DFT results

We ran r2SCAN+U on NaFeAsO5H (Cc) and found that its maximum local magnetic moment is 4.01 μ_B, its saturation magnetisation μ_0M_s is 0.00 T and its ferromagnetic stabilization energy relative to the lowest competing magnetic order is -65 meV per magnetic atom.
When rutile CrO2 is calculated with r2SCAN+U, the maximum local magnetic moment is 1.91 μ_B, the saturation magnetisation μ_0M_s is 0.82 T, the magnitude of the spin polarization at the Fermi level is 100 % and the ferromagnetic stabilization energy relative to the lowest competing magnetic order is 75 meV per magnetic atom. Measurements on it find a saturation magnetisation of 0.647 T (298 K).
When Ti3MnN4 (I4/mmm) is calculated with DFT-r2SCAN, the maximum local magnetic moment is 3.43 μ_B, the saturation magnetisation μ_0M_s is 0.00 T, the magnitude of the spin polarization at the Fermi level is 0.0 % and the ferromagnetic stabilization energy relative to the lowest competing magnetic order is -25 meV per magnetic atom.
We ran DFT-r2SCAN on MgLa2Li (Fm-3m) (remark: the magnetic order is undecided) and found that its maximum local magnetic moment is 0.17 μ_B, its saturation magnetisation μ_0M_s is 0.07 T, its magnitude of the spin polarization at the Fermi level is 7 % and its ferromagnetic stabilization energy relative to the lowest competing magnetic order is 3 meV per magnetic atom.
When V5F12 (P2) is calculated with r2SCAN+U (remark: the magnetic order is undecided), the maximum local magnetic moment is 2.24 μ_B, the saturation magnetisation μ_0M_s is 0.00 T and the ferromagnetic stabilization energy relative to the lowest competing magnetic order is -25.3 meV per magnetic atom.
When Bi2Eu2Te2S3 (P-3m1) is calculated with r2SCAN+rVV10 (remark: the magnetic order is undecided), the maximum local magnetic moment is 6.79 μ_B, the saturation magnetisation μ_0M_s is 0.62 T, the magnitude of the spin polarization at the Fermi level is 80 % and the ferromagnetic stabilization energy relative to the lowest competing magnetic order is 0.0 meV per magnetic atom.
When Eu2Pd5AuH (Amm2) is calculated with DFT-r2SCAN (remark: the magnetic order is undecided), the maximum local magnetic moment is 6.57 μ_B, the saturation magnetisation μ_0M_s is 0.00 T, the magnitude of the spin polarization at the Fermi level is 0.0 % and the ferromagnetic stabilization energy relative to the lowest competing magnetic order is -2 meV per magnetic atom.
We ran DFT-r2SCAN on Mn2Ra2O5 (I4/mmm) and found that its maximum local magnetic moment is 3.01 μ_B, its saturation magnetisation μ_0M_s is 0.00 T and its ferromagnetic stabilization energy relative to the lowest competing magnetic order is -51 meV per magnetic atom.
When Co3H (P6322) is calculated with DFT-r2SCAN, the maximum local magnetic moment is 1.72 μ_B, the saturation magnetisation μ_0M_s is 1.74 T, the magnitude of the spin polarization at the Fermi level is 65 % and the ferromagnetic stabilization energy relative to the lowest competing magnetic order is 139.1 meV per magnetic atom.
We ran DFT-PBEsol on Ga3Cr5 (I4/mcm) and found that its maximum local magnetic moment is 1.45 μ_B, its saturation magnetisation μ_0M_s is 0.00 T, its magnitude of the spin polarization at the Fermi level is 0.0 % and its ferromagnetic stabilization energy relative to the lowest competing magnetic order is -16 meV per magnetic atom.
When CoCa4O5 (P3m1) is calculated with DFT-r2SCAN, the maximum local magnetic moment is 2.20 μ_B, the saturation magnetisation μ_0M_s is 0.00 T and the ferromagnetic stabilization energy relative to the lowest competing magnetic order is -89.8 meV per magnetic atom.
We ran DFT-PBE on Ta3MnO6 (P63/mcm) and found that its maximum local magnetic moment is 4.17 μ_B, its saturation magnetisation μ_0M_s is 0.00 T, its magnitude of the spin polarization at the Fermi level is 0.0 % and its ferromagnetic stabilization energy relative to the lowest competing magnetic order is -2 meV per magnetic atom.